Calculated properties

formula & symmetry & functional & remark & highest-frequency Γ mode without LO–TO splitting [cm^-1] \\
\hline
Sn1 V2 & No. 139 & HSE & without LO-TO splitting & 275 \\